According to r2SCAN, the O-site F dopant in a-InGaZnO₄ (fourfold O site in the pristine host, with Zn at 1.91 Å and In at 2.09, 2.18 and 2.27 Å) (remark: a learned potential made the glass; not checked against measurements; one site in one model; in a larger cell the conduction band may take its electrons) has a transition level below conduction band (+1/-1) of -0.64 eV.